Calculated properties

With rev-vdW-DF2, we obtain for NHN on W(110) a closest N(ads)–W(surf) contact of 2.02 angstrom, a nitrogen–nitrogen bond length in the adsorbate of 1.46 angstrom and a d_N–H of the adsorbed species of 1.03 angstrom.